MoW2B6 (R-3m) was studied in PBEsol (remark: doubtful: the cell and its end members may not have kept one structure), where its excess enthalpy over a mechanical mixture of P6/mmm MoB2 and P6/mmm WB2 equals -7.497 meV atom⁻¹.